Calculated properties

| Compound | Case | Theory | Remark | (d_1,2 − d_bulk)/d_bulk for cation planes numbered from the surface (mean over both sides of the slab) [%] | (d_2,3 − d_bulk)/d_bulk for cation planes numbered from the surface (mean over both sides of the slab) [%] | (d_3,4 − d_bulk)/d_bulk for cation planes numbered from the surface (mean over both sides of the slab) [%] | (d_4,5 − d_bulk)/d_bulk for cation planes numbered from the surface (mean over both sides of the slab) [%] |
|---|---|---|---|---|---|---|---|
| a free-standing (100) film of 8 cation layers cut from polar orthorhombic (Pca21) ZrO2 | polar axis c, in-plane lattice relaxed, with areas as cut, bare | r²SCAN+rVV10 | this method missed its lab check; the film left that phase as it relaxed, and what it became depends on the search | -5.9 | 4.2 | -6.5 | 3.8 |